Relaxed structures from a DFT study of NO adsorbed on Ir(111) precovered with 3.1 acac per nm²

They can include metastable forms and reference structures, such as a clean host or a free molecule. Learned potentials proposed many of the starting structures, and made any amorphous part.

A slab (C25H35Ir150NO11), relaxed in rev-vdW-DF2 with the first 100 atoms held:
222
Lattice="13.643 0 0 -6.8215 11.8152 0 0 0 30" pbc="T T F"
Ir 1.364 0.788 6
Ir 4.093 0.788 6
Ir 6.821 0.788 6
Ir 9.55 0.788 6
Ir 12.279 0.788 6
Ir 0 3.151 6
Ir 2.729 3.151 6
Ir 5.457 3.151 6
Ir 8.186 3.151 6
Ir 10.914 3.151 6
Ir -1.364 5.514 6
Ir 1.364 5.514 6
Ir 4.093 5.514 6
Ir 6.822 5.514 6
Ir 9.55 5.514 6
Ir -2.729 7.877 6
Ir 0 7.877 6
Ir 2.729 7.877 6
Ir 5.457 7.877 6
Ir 8.186 7.877 6
Ir -4.093 10.24 6
Ir -1.364 10.24 6
Ir 1.364 10.24 6
Ir 4.093 10.24 6
Ir 6.822 10.24 6
Ir 0 0 8.228
Ir 2.729 0 8.228
Ir 5.457 0 8.228
Ir 8.186 0 8.228
Ir 10.914 0 8.228
Ir -1.364 2.363 8.228
Ir 1.364 2.363 8.228
Ir 4.093 2.363 8.228
Ir 6.822 2.363 8.228
Ir 9.55 2.363 8.228
Ir -2.729 4.726 8.228
Ir 0 4.726 8.228
Ir 2.729 4.726 8.228
Ir 5.457 4.726 8.228
Ir 8.186 4.726 8.228
Ir -4.093 7.089 8.228
Ir -1.364 7.089 8.228
Ir 1.364 7.089 8.228
Ir 4.093 7.089 8.228
Ir 6.821 7.089 8.228
Ir -5.457 9.452 8.228
Ir -2.729 9.452 8.228
Ir 0 9.452 8.228
Ir 2.729 9.452 8.228
Ir 5.457 9.452 8.228
Ir 0 1.575 10.456
Ir 2.729 1.575 10.456
Ir 5.457 1.575 10.456
Ir 8.186 1.575 10.456
Ir 10.914 1.575 10.456
Ir -1.364 3.938 10.456
Ir 1.364 3.938 10.456
Ir 4.093 3.938 10.456
Ir 6.822 3.938 10.456
Ir 9.55 3.938 10.456
Ir -2.729 6.301 10.456
Ir 0 6.301 10.456
Ir 2.729 6.301 10.456
Ir 5.457 6.301 10.456
Ir 8.186 6.301 10.456
Ir -4.093 8.665 10.456
Ir -1.364 8.665 10.456
Ir 1.364 8.665 10.456
Ir 4.093 8.665 10.456
Ir 6.821 8.665 10.456
Ir -5.457 11.027 10.456
Ir -2.729 11.027 10.456
Ir 0 11.027 10.456
Ir 2.729 11.027 10.456
Ir 5.457 11.027 10.456
Ir 1.364 0.788 12.684
Ir 4.093 0.788 12.684
Ir 6.821 0.788 12.684
Ir 9.55 0.788 12.684
Ir 12.279 0.788 12.684
Ir 0 3.151 12.684
Ir 2.729 3.151 12.684
Ir 5.457 3.151 12.684
Ir 8.186 3.151 12.684
Ir 10.914 3.151 12.684
Ir -1.364 5.514 12.684
Ir 1.364 5.514 12.684
Ir 4.093 5.514 12.684
Ir 6.822 5.514 12.684
Ir 9.55 5.514 12.684
Ir -2.729 7.877 12.684
Ir 0 7.877 12.684
Ir 2.729 7.877 12.684
Ir 5.457 7.877 12.684
Ir 8.186 7.877 12.684
Ir -4.093 10.24 12.684
Ir -1.364 10.24 12.684
Ir 1.364 10.24 12.684
Ir 4.093 10.24 12.684
Ir 6.822 10.24 12.684
Ir 5.462 0.004 14.927
Ir 8.181 0.003 14.902
Ir 13.624 0.004 14.926
Ir 1.348 2.354 14.888
Ir 4.11 2.367 14.919
Ir 6.833 2.371 14.91
Ir 9.549 2.366 14.938
Ir 12.26 2.358 14.905
Ir -2.739 4.744 14.882
Ir -0.009 4.723 14.876
Ir 2.74 4.726 14.883
Ir 5.458 4.726 14.907
Ir 8.191 4.729 14.852
Ir -4.081 7.088 14.932
Ir -1.356 7.093 14.908
Ir 1.373 7.078 14.924
Ir 4.085 7.084 14.896
Ir 6.82 7.076 14.89
Ir -2.722 9.45 14.938
Ir -5.457 9.46 14.896
Ir 5.434 9.457 14.916
Ir -4.091 11.805 14.898
Ir 2.716 9.443 14.972
Ir -0.001 9.451 14.953
Ir 4.07 11.813 14.955
Ir 2.71 1.603 17.037
Ir 1.361 3.927 17.032
Ir -1.378 3.96 17.041
Ir 6.826 8.647 17.02
Ir 0.035 1.599 17.11
Ir 5.443 1.581 17.108
Ir 8.175 1.594 17.127
Ir 4.108 3.926 17.099
Ir 6.839 3.972 17.094
Ir 9.61 3.955 17.14
Ir 0.017 6.242 17.1
Ir 2.743 6.257 17.145
Ir 5.449 6.331 17.142
Ir 8.197 6.334 17.133
Ir 1.349 8.608 17.128
Ir -4.122 8.666 17.115
Ir -1.399 8.705 17.109
Ir 4.123 8.672 17.12
Ir -5.448 11.044 17.13
Ir -2.717 11.04 17.104
Ir 2.703 11.004 17.117
Ir 5.475 11.024 17.118
Ir 10.93 1.598 17.177
Ir -2.645 6.331 17.226
Ir 0.037 11.055 17.187
N 8.233 4.724 18.443
C -0.354 6.429 19.145
C 4.797 6.886 19.101
C -1.815 6.966 19.148
O 4.61 8.254 19.062
O -1.726 8.352 19.08
O 2.201 10.977 19.085
C 0.903 11.465 19.145
C 7.839 1.21 19.181
O 5.531 1.785 19.19
O -0.078 1.89 19.243
O 3.896 3.904 19.202
C 3.375 6.233 19.181
O 1.165 8.324 19.219
O 5.216 11.03 19.22
O -2.888 11.274 19.226
C 11.182 1.471 19.311
O -4.531 8.722 19.252
C -5.282 11.016 19.261
C -4.014 11.701 19.616
C -1.209 2.151 19.744
O 8.279 4.679 19.681
H -0.301 5.466 19.676
H -6.126 11.543 19.72
C 11.353 0.073 19.826
H 8.711 1.475 19.79
C 6.646 1.798 19.773
H 10.353 1.96 19.837
C 3.409 4.911 19.782
H 2.779 6.917 19.795
C 0.507 7.439 19.813
C -5.216 9.628 19.776
H 6.756 6.921 20.006
H -0.172 9.837 20.107
C 5.764 6.497 20.204
H -3.701 6.886 20.198
H -2.753 5.388 20.28
H 5.881 5.407 20.27
C -2.688 6.483 20.291
C 0.107 10.873 20.299
H -0.832 11.422 20.449
H 1.852 1.572 20.537
H 3.655 1.624 20.521
C 2.774 0.984 20.639
H 6.587 9.318 20.76
C -1.242 3.013 20.973
H 11.462 3.578 21.038
H -0.382 3.696 20.991
C 7.66 9.324 21.028
H 1.792 4.597 21.122
C 6.686 2.342 21.169
H 7.35 3.222 21.173
C 2.89 4.695 21.175
H 5.395 6.886 21.174
H 3.83 10.465 21.244
H 0.716 10.922 21.224
C 4.094 11.53 21.219
H -2.268 6.813 21.261
C 0.543 7.492 21.316
H 7.94 8.346 21.436
H 10.063 0.324 21.544
H 5.684 2.637 21.503
H 2.784 0.525 21.647
H 3.293 3.768 21.601
H -0.346 8.058 21.647
H 1.438 8.023 21.666
H 3.117 5.552 21.825
H 0.48 6.49 21.761
H -5.834 10.116 21.779
H 7.111 1.594 21.856
H -1.185 2.366 21.869
H 4.933 11.703 21.918

A slab (C25H35Ir150NO11), relaxed in rev-vdW-DF2 with the first 100 atoms held:
222
Lattice="13.643 0 0 -6.8215 11.8152 0 0 0 30" pbc="T T F"
Ir 1.364 0.788 6
Ir 4.093 0.788 6
Ir 6.821 0.788 6
Ir 9.55 0.788 6
Ir 12.279 0.788 6
Ir 0 3.151 6
Ir 2.729 3.151 6
Ir 5.457 3.151 6
Ir 8.186 3.151 6
Ir 10.914 3.151 6
Ir -1.364 5.514 6
Ir 1.364 5.514 6
Ir 4.093 5.514 6
Ir 6.822 5.514 6
Ir 9.55 5.514 6
Ir -2.729 7.877 6
Ir 0 7.877 6
Ir 2.729 7.877 6
Ir 5.457 7.877 6
Ir 8.186 7.877 6
Ir -4.093 10.24 6
Ir -1.364 10.24 6
Ir 1.364 10.24 6
Ir 4.093 10.24 6
Ir 6.822 10.24 6
Ir 0 0 8.228
Ir 2.729 0 8.228
Ir 5.457 0 8.228
Ir 8.186 0 8.228
Ir 10.914 0 8.228
Ir -1.364 2.363 8.228
Ir 1.364 2.363 8.228
Ir 4.093 2.363 8.228
Ir 6.822 2.363 8.228
Ir 9.55 2.363 8.228
Ir -2.729 4.726 8.228
Ir 0 4.726 8.228
Ir 2.729 4.726 8.228
Ir 5.457 4.726 8.228
Ir 8.186 4.726 8.228
Ir -4.093 7.089 8.228
Ir -1.364 7.089 8.228
Ir 1.364 7.089 8.228
Ir 4.093 7.089 8.228
Ir 6.821 7.089 8.228
Ir -5.457 9.452 8.228
Ir -2.729 9.452 8.228
Ir 0 9.452 8.228
Ir 2.729 9.452 8.228
Ir 5.457 9.452 8.228
Ir 0 1.575 10.456
Ir 2.729 1.575 10.456
Ir 5.457 1.575 10.456
Ir 8.186 1.575 10.456
Ir 10.914 1.575 10.456
Ir -1.364 3.938 10.456
Ir 1.364 3.938 10.456
Ir 4.093 3.938 10.456
Ir 6.822 3.938 10.456
Ir 9.55 3.938 10.456
Ir -2.729 6.301 10.456
Ir 0 6.301 10.456
Ir 2.729 6.301 10.456
Ir 5.457 6.301 10.456
Ir 8.186 6.301 10.456
Ir -4.093 8.665 10.456
Ir -1.364 8.665 10.456
Ir 1.364 8.665 10.456
Ir 4.093 8.665 10.456
Ir 6.821 8.665 10.456
Ir -5.457 11.027 10.456
Ir -2.729 11.027 10.456
Ir 0 11.027 10.456
Ir 2.729 11.027 10.456
Ir 5.457 11.027 10.456
Ir 1.364 0.788 12.684
Ir 4.093 0.788 12.684
Ir 6.821 0.788 12.684
Ir 9.55 0.788 12.684
Ir 12.279 0.788 12.684
Ir 0 3.151 12.684
Ir 2.729 3.151 12.684
Ir 5.457 3.151 12.684
Ir 8.186 3.151 12.684
Ir 10.914 3.151 12.684
Ir -1.364 5.514 12.684
Ir 1.364 5.514 12.684
Ir 4.093 5.514 12.684
Ir 6.822 5.514 12.684
Ir 9.55 5.514 12.684
Ir -2.729 7.877 12.684
Ir 0 7.877 12.684
Ir 2.729 7.877 12.684
Ir 5.457 7.877 12.684
Ir 8.186 7.877 12.684
Ir -4.093 10.24 12.684
Ir -1.364 10.24 12.684
Ir 1.364 10.24 12.684
Ir 4.093 10.24 12.684
Ir 6.822 10.24 12.684
Ir 2.722 0.008 14.939
Ir 8.182 0.003 14.879
Ir 10.91 0.019 14.918
Ir 4.082 2.348 14.897
Ir 1.353 2.36 14.905
Ir 6.823 2.369 14.891
Ir 9.551 2.378 14.911
Ir 12.263 2.384 14.93
Ir -0.002 4.72 14.905
Ir 2.718 4.712 14.881
Ir 5.467 4.729 14.909
Ir 8.192 4.733 14.94
Ir -2.732 4.755 14.948
Ir -1.369 7.109 14.944
Ir 1.371 7.098 14.897
Ir 4.112 7.077 14.921
Ir 6.816 7.08 14.899
Ir 9.537 7.084 14.926
Ir -0.008 9.443 14.891
Ir 5.426 9.449 14.92
Ir -5.465 9.493 14.909
Ir -2.734 9.455 14.898
Ir 2.72 9.452 14.887
Ir -1.378 11.8 14.89
Ir 6.788 11.811 14.937
Ir 4.101 3.922 17.029
Ir 6.824 8.69 17.028
Ir -0.017 1.582 17.096
Ir 2.814 1.575 17.1
Ir 5.451 1.554 17.131
Ir 8.19 1.567 17.112
Ir 10.901 1.578 17.113
Ir 6.833 3.921 17.102
Ir -1.336 3.975 17.1
Ir 2.719 6.243 17.056
Ir 0.061 6.282 17.07
Ir 8.176 6.287 17.11
Ir -2.723 6.368 17.13
Ir 4.101 8.579 17.092
Ir -4.133 8.672 17.073
Ir -1.27 8.677 17.11
Ir 0.009 11.028 17.102
Ir 2.727 11.014 17.084
Ir 5.412 10.996 17.129
Ir -5.482 11.052 17.125
Ir 1.39 3.889 17.235
Ir 9.571 3.933 17.175
Ir 1.401 8.679 17.163
Ir -2.742 10.951 17.21
Ir 5.465 6.284 17.32
N 6.818 0.779 18.459
O 3.517 8.344 19.042
C 0.335 1.806 19.141
O 2.701 2.085 19.087
C -3.825 8.915 19.112
C 2.321 9.045 19.119
O -1.443 9.178 19.078
C 2.662 10.563 19.119
C 1.526 2.816 19.152
O 6.671 3.742 19.219
O -1.426 4.209 19.188
O 7.78 6.332 19.156
C -2.612 9.901 19.151
O -5.665 11.335 19.238
O 10.573 1.578 19.285
C 9.827 3.872 19.3
O -2.928 6.675 19.268
C 6.502 6.714 19.29
O 5.076 10.912 19.255
C 5.392 5.739 19.403
H 6.924 8.823 19.606
H -4.673 9.398 19.611
H 1.863 11.12 19.637
O 6.833 0.71 19.698
H -0.532 2.241 19.658
C 0.713 0.539 19.817
C 9.797 2.452 19.768
C 11.156 4.289 19.845
C 5.748 4.389 19.795
H 9.024 4.441 19.793
C -3.49 7.661 19.808
C 3.961 10.789 19.815
H 4.499 6.146 19.886
H 2.385 4.527 20.146
H 1.239 7.462 20.094
C 6.339 8.005 20.06
H 5.289 8.304 20.119
C 1.441 8.534 20.243
C 1.551 3.826 20.289
H 0.616 4.397 20.319
H 0.482 9.07 20.265
C -2.613 10.871 20.319
H -3.511 11.498 20.305
H -1.727 11.515 20.276
H 4.334 3.024 20.543
H 7.93 2.407 20.751
C 8.972 2.131 20.971
C 5.086 3.724 20.96
H 6.74 7.826 21.077
H 9.013 1.068 21.226
H 1.959 8.658 21.214
C 0.642 0.469 21.316
H 1.692 3.307 21.258
C -2.308 4.564 21.314
C -3.752 7.582 21.29
H -2.581 10.303 21.27
C 3.987 10.79 21.323
H 5.817 3.117 21.512
H -1.559 5.355 21.452
H 9.236 6.723 21.497
H 4.583 4.436 21.625
H 1.555 0.945 21.717
H -0.219 1.033 21.699
H -4.234 8.496 21.655
H 4.566 9.917 21.665
H -6.213 11.242 21.659
H 4.501 11.693 21.683
H 9.308 2.74 21.826
H -1.917 3.649 21.794
H 10.397 4.841 21.806
H -2.801 7.438 21.826
H 2.98 10.74 21.752

A slab (C25H35Ir150NO11), relaxed in rev-vdW-DF2 with the first 100 atoms held:
222
Lattice="13.643 0 0 -6.8215 11.8152 0 0 0 30" pbc="T T F"
Ir 1.364 0.788 6
Ir 4.093 0.788 6
Ir 6.821 0.788 6
Ir 9.55 0.788 6
Ir 12.279 0.788 6
Ir 0 3.151 6
Ir 2.729 3.151 6
Ir 5.457 3.151 6
Ir 8.186 3.151 6
Ir 10.914 3.151 6
Ir -1.364 5.514 6
Ir 1.364 5.514 6
Ir 4.093 5.514 6
Ir 6.822 5.514 6
Ir 9.55 5.514 6
Ir -2.729 7.877 6
Ir 0 7.877 6
Ir 2.729 7.877 6
Ir 5.457 7.877 6
Ir 8.186 7.877 6
Ir -4.093 10.24 6
Ir -1.364 10.24 6
Ir 1.364 10.24 6
Ir 4.093 10.24 6
Ir 6.822 10.24 6
Ir 0 0 8.228
Ir 2.729 0 8.228
Ir 5.457 0 8.228
Ir 8.186 0 8.228
Ir 10.914 0 8.228
Ir -1.364 2.363 8.228
Ir 1.364 2.363 8.228
Ir 4.093 2.363 8.228
Ir 6.822 2.363 8.228
Ir 9.55 2.363 8.228
Ir -2.729 4.726 8.228
Ir 0 4.726 8.228
Ir 2.729 4.726 8.228
Ir 5.457 4.726 8.228
Ir 8.186 4.726 8.228
Ir -4.093 7.089 8.228
Ir -1.364 7.089 8.228
Ir 1.364 7.089 8.228
Ir 4.093 7.089 8.228
Ir 6.821 7.089 8.228
Ir -5.457 9.452 8.228
Ir -2.729 9.452 8.228
Ir 0 9.452 8.228
Ir 2.729 9.452 8.228
Ir 5.457 9.452 8.228
Ir 0 1.575 10.456
Ir 2.729 1.575 10.456
Ir 5.457 1.575 10.456
Ir 8.186 1.575 10.456
Ir 10.914 1.575 10.456
Ir -1.364 3.938 10.456
Ir 1.364 3.938 10.456
Ir 4.093 3.938 10.456
Ir 6.822 3.938 10.456
Ir 9.55 3.938 10.456
Ir -2.729 6.301 10.456
Ir 0 6.301 10.456
Ir 2.729 6.301 10.456
Ir 5.457 6.301 10.456
Ir 8.186 6.301 10.456
Ir -4.093 8.665 10.456
Ir -1.364 8.665 10.456
Ir 1.364 8.665 10.456
Ir 4.093 8.665 10.456
Ir 6.821 8.665 10.456
Ir -5.457 11.027 10.456
Ir -2.729 11.027 10.456
Ir 0 11.027 10.456
Ir 2.729 11.027 10.456
Ir 5.457 11.027 10.456
Ir 1.364 0.788 12.684
Ir 4.093 0.788 12.684
Ir 6.821 0.788 12.684
Ir 9.55 0.788 12.684
Ir 12.279 0.788 12.684
Ir 0 3.151 12.684
Ir 2.729 3.151 12.684
Ir 5.457 3.151 12.684
Ir 8.186 3.151 12.684
Ir 10.914 3.151 12.684
Ir -1.364 5.514 12.684
Ir 1.364 5.514 12.684
Ir 4.093 5.514 12.684
Ir 6.822 5.514 12.684
Ir 9.55 5.514 12.684
Ir -2.729 7.877 12.684
Ir 0 7.877 12.684
Ir 2.729 7.877 12.684
Ir 5.457 7.877 12.684
Ir 8.186 7.877 12.684
Ir -4.093 10.24 12.684
Ir -1.364 10.24 12.684
Ir 1.364 10.24 12.684
Ir 4.093 10.24 12.684
Ir 6.822 10.24 12.684
Ir 2.722 0.008 14.939
Ir 8.182 0.003 14.879
Ir 10.91 0.019 14.918
Ir 4.082 2.348 14.897
Ir 1.353 2.36 14.905
Ir 6.823 2.369 14.891
Ir 9.551 2.378 14.911
Ir 12.263 2.384 14.93
Ir -0.002 4.72 14.905
Ir 2.718 4.712 14.881
Ir 5.467 4.729 14.909
Ir 8.192 4.733 14.94
Ir -2.732 4.755 14.948
Ir -1.369 7.109 14.944
Ir 1.371 7.098 14.897
Ir 4.112 7.077 14.921
Ir 6.816 7.08 14.899
Ir 9.537 7.084 14.925
Ir -0.007 9.443 14.891
Ir 5.426 9.449 14.92
Ir -5.465 9.493 14.909
Ir -2.734 9.455 14.898
Ir 2.72 9.452 14.887
Ir -1.378 11.8 14.89
Ir 6.788 11.811 14.937
Ir 4.102 3.922 17.029
Ir 6.824 8.691 17.028
Ir -0.017 1.582 17.096
Ir 2.814 1.575 17.1
Ir 5.451 1.554 17.132
Ir 8.19 1.568 17.111
Ir 10.901 1.578 17.114
Ir 6.833 3.921 17.102
Ir -1.336 3.975 17.1
Ir 2.719 6.244 17.056
Ir 0.061 6.282 17.07
Ir 8.176 6.288 17.11
Ir -2.723 6.368 17.13
Ir 4.101 8.579 17.092
Ir -4.133 8.672 17.073
Ir -1.27 8.677 17.11
Ir 0.009 11.028 17.102
Ir 2.726 11.014 17.083
Ir 5.412 10.997 17.13
Ir -5.483 11.052 17.126
Ir 1.39 3.889 17.235
Ir 9.571 3.933 17.175
Ir 1.401 8.679 17.163
Ir -2.742 10.952 17.21
Ir 5.466 6.284 17.32
N 6.818 0.779 18.459
O 3.517 8.343 19.042
C 0.337 1.807 19.14
O 2.703 2.087 19.087
C -3.824 8.915 19.112
C 2.32 9.044 19.119
O -1.442 9.179 19.078
C 2.662 10.562 19.118
C 1.527 2.817 19.152
O 6.672 3.744 19.22
O -1.424 4.209 19.188
O 7.781 6.333 19.156
C -2.611 9.901 19.151
O -5.664 11.336 19.238
O 10.57 1.578 19.287
C 9.828 3.874 19.3
O -2.927 6.675 19.268
C 6.504 6.715 19.29
O 5.075 10.914 19.258
C 5.394 5.741 19.403
H 6.928 8.824 19.604
H -4.673 9.398 19.611
H 1.862 11.119 19.636
O 6.834 0.711 19.698
H -0.531 2.241 19.658
C 0.716 0.54 19.817
C 9.797 2.454 19.771
C 11.158 4.29 19.845
C 5.75 4.392 19.795
H 9.026 4.444 19.793
C -3.488 7.661 19.808
C 3.96 10.788 19.816
H 4.5 6.149 19.887
H 2.386 4.529 20.145
H 1.243 7.461 20.097
C 6.341 8.007 20.058
H 5.291 8.308 20.115
C 1.441 8.534 20.244
C 1.552 3.828 20.289
H 0.617 4.399 20.319
H 0.481 9.068 20.263
C -2.612 10.872 20.318
H -3.51 11.5 20.304
H -1.726 11.516 20.276
H 4.338 3.025 20.545
H 7.929 2.405 20.751
C 8.972 2.136 20.974
C 5.088 3.727 20.96
H 6.74 7.83 21.076
H 9.019 1.075 21.235
H 1.958 8.663 21.215
C 0.652 0.473 21.316
H 1.693 3.309 21.258
C -2.306 4.564 21.314
C -3.746 7.584 21.291
H -2.58 10.305 21.27
C 3.982 10.772 21.324
H 5.82 3.123 21.515
H -1.554 5.353 21.452
H 9.245 6.724 21.502
H 4.582 4.439 21.624
H 1.571 0.941 21.712
H -0.202 1.045 21.703
H -4.229 8.498 21.655
H 4.46 9.834 21.651
H -6.21 11.247 21.661
H 4.589 11.607 21.701
H 9.302 2.752 21.827
H -1.918 3.647 21.794
H 10.4 4.843 21.806
H -2.793 7.443 21.824
H 2.974 10.817 21.75

A slab (C25H35Ir150NO11), relaxed in rev-vdW-DF2 with the first 100 atoms held:
222
Lattice="13.643 0 0 -6.8215 11.8152 0 0 0 30" pbc="T T F"
Ir 1.364 0.788 6
Ir 4.093 0.788 6
Ir 6.821 0.788 6
Ir 9.55 0.788 6
Ir 12.279 0.788 6
Ir 0 3.151 6
Ir 2.729 3.151 6
Ir 5.457 3.151 6
Ir 8.186 3.151 6
Ir 10.914 3.151 6
Ir -1.364 5.514 6
Ir 1.364 5.514 6
Ir 4.093 5.514 6
Ir 6.822 5.514 6
Ir 9.55 5.514 6
Ir -2.729 7.877 6
Ir 0 7.877 6
Ir 2.729 7.877 6
Ir 5.457 7.877 6
Ir 8.186 7.877 6
Ir -4.093 10.24 6
Ir -1.364 10.24 6
Ir 1.364 10.24 6
Ir 4.093 10.24 6
Ir 6.822 10.24 6
Ir 0 0 8.228
Ir 2.729 0 8.228
Ir 5.457 0 8.228
Ir 8.186 0 8.228
Ir 10.914 0 8.228
Ir -1.364 2.363 8.228
Ir 1.364 2.363 8.228
Ir 4.093 2.363 8.228
Ir 6.822 2.363 8.228
Ir 9.55 2.363 8.228
Ir -2.729 4.726 8.228
Ir 0 4.726 8.228
Ir 2.729 4.726 8.228
Ir 5.457 4.726 8.228
Ir 8.186 4.726 8.228
Ir -4.093 7.089 8.228
Ir -1.364 7.089 8.228
Ir 1.364 7.089 8.228
Ir 4.093 7.089 8.228
Ir 6.821 7.089 8.228
Ir -5.457 9.452 8.228
Ir -2.729 9.452 8.228
Ir 0 9.452 8.228
Ir 2.729 9.452 8.228
Ir 5.457 9.452 8.228
Ir 0 1.575 10.456
Ir 2.729 1.575 10.456
Ir 5.457 1.575 10.456
Ir 8.186 1.575 10.456
Ir 10.914 1.575 10.456
Ir -1.364 3.938 10.456
Ir 1.364 3.938 10.456
Ir 4.093 3.938 10.456
Ir 6.822 3.938 10.456
Ir 9.55 3.938 10.456
Ir -2.729 6.301 10.456
Ir 0 6.301 10.456
Ir 2.729 6.301 10.456
Ir 5.457 6.301 10.456
Ir 8.186 6.301 10.456
Ir -4.093 8.665 10.456
Ir -1.364 8.665 10.456
Ir 1.364 8.665 10.456
Ir 4.093 8.665 10.456
Ir 6.821 8.665 10.456
Ir -5.457 11.027 10.456
Ir -2.729 11.027 10.456
Ir 0 11.027 10.456
Ir 2.729 11.027 10.456
Ir 5.457 11.027 10.456
Ir 1.364 0.788 12.684
Ir 4.093 0.788 12.684
Ir 6.821 0.788 12.684
Ir 9.55 0.788 12.684
Ir 12.279 0.788 12.684
Ir 0 3.151 12.684
Ir 2.729 3.151 12.684
Ir 5.457 3.151 12.684
Ir 8.186 3.151 12.684
Ir 10.914 3.151 12.684
Ir -1.364 5.514 12.684
Ir 1.364 5.514 12.684
Ir 4.093 5.514 12.684
Ir 6.822 5.514 12.684
Ir 9.55 5.514 12.684
Ir -2.729 7.877 12.684
Ir 0 7.877 12.684
Ir 2.729 7.877 12.684
Ir 5.457 7.877 12.684
Ir 8.186 7.877 12.684
Ir -4.093 10.24 12.684
Ir -1.364 10.24 12.684
Ir 1.364 10.24 12.684
Ir 4.093 10.24 12.684
Ir 6.822 10.24 12.684
Ir 2.74 0.026 14.937
Ir 5.476 0.006 14.912
Ir 13.628 0.003 14.922
Ir 9.558 2.346 14.888
Ir -1.372 2.378 14.926
Ir 1.338 2.352 14.929
Ir 4.087 2.372 14.942
Ir 6.827 2.354 14.899
Ir -2.725 4.736 14.908
Ir -0.011 4.736 14.918
Ir 2.72 4.723 14.895
Ir 5.459 4.714 14.912
Ir 8.176 4.728 14.924
Ir -4.092 7.101 14.927
Ir -1.368 7.088 14.909
Ir 1.361 7.077 14.901
Ir 4.076 7.08 14.882
Ir 6.827 7.096 14.905
Ir 0.016 9.448 14.886
Ir 5.456 9.448 14.909
Ir -5.457 9.453 14.91
Ir -2.732 9.475 14.929
Ir 2.732 9.476 14.909
Ir 1.382 11.804 14.861
Ir 4.085 11.812 14.905
Ir 9.543 3.904 17.041
Ir 5.443 6.32 17.034
Ir -0.044 1.556 17.133
Ir 2.68 1.591 17.126
Ir 5.451 1.585 17.116
Ir 8.197 1.571 17.072
Ir 10.905 1.583 17.135
Ir 1.348 3.944 17.085
Ir 6.842 3.913 17.128
Ir -1.375 3.958 17.113
Ir 4.131 3.985 17.077
Ir -2.725 6.309 17.134
Ir 0.017 6.332 17.098
Ir 8.195 6.281 17.113
Ir 1.391 8.632 17.069
Ir 4.064 8.625 17.056
Ir -4.072 8.677 17.111
Ir -1.335 8.703 17.055
Ir -5.444 11.046 17.05
Ir -2.687 11.047 17.145
Ir 0.031 10.993 17.111
Ir 5.467 10.956 17.061
Ir 2.733 6.265 17.233
Ir 6.832 8.64 17.154
Ir 2.797 10.99 17.44
N 8.012 0.107 18.486
C 1.661 4.178 19.132
O 4.032 4.458 19.087
O 5.215 10.829 19.051
C 10.924 1.119 19.192
H 4.483 2.31 19.219
O 6.855 3.57 19.237
C 2.85 5.187 19.151
O 7.964 6.293 19.231
O -0.149 6.58 19.244
O -4.306 8.848 19.249
O -0.335 1.571 19.266
C 5.401 1.673 19.251
O 2.485 1.892 19.261
O -1.657 4.076 19.301
C -2.537 6.324 19.307
C 6.954 8.465 19.329
O -2.447 11.316 19.254
C 3.968 11.37 19.259
C 8.169 9.274 19.541
H 0.783 4.624 19.622
C -1.285 7.053 19.568
O 7.78 0.269 19.704
H 10.069 1.57 19.719
C -2.527 4.91 19.69
H -3.401 6.852 19.723
C 7.112 7.072 19.745
C 2.034 2.92 19.823
H 6.074 8.949 19.764
C 4.954 0.408 19.902
C 12.203 1.484 19.852
C 6.366 2.611 19.886
H 3.643 6.944 20.123
H -4.773 11.224 20.127
H 7.079 10.996 20.23
H 9.077 4.709 20.265
C 2.85 6.201 20.283
H 1.884 6.72 20.328
H -2.223 8.869 20.256
H -0.417 8.877 20.291
H 3.245 9.652 20.324
C -1.321 8.272 20.447
C -5.584 10.525 20.37
H 5.67 5.718 20.518
C 3.394 10.726 20.515
C 10.071 4.464 20.675
H 2.441 11.168 20.82
H 10.137 3.389 20.869
C 6.324 6.523 20.899
C 6.729 2.628 21.349
C 1.986 2.882 21.325
H 3.035 5.693 21.252
H 4.131 10.83 21.333
C 5.029 0.123 21.38
C 12.241 1.639 21.353
H 5.718 7.289 21.397
H -5.488 10.223 21.433
H 7.437 3.447 21.52
H -1.349 7.936 21.503
H -1.145 2.68 21.596
H 10.18 5.027 21.619
H 7.02 6.066 21.621
H -2.429 11.072 21.599
H 7.186 1.681 21.657
H 1.953 1.847 21.691
H 2.909 3.364 21.696
H 1.139 3.461 21.713
H -0.758 11.693 21.659
H 13.029 0.991 21.768
H 11.279 1.389 21.815
H 4.703 0.982 21.981
H 5.833 2.799 21.965
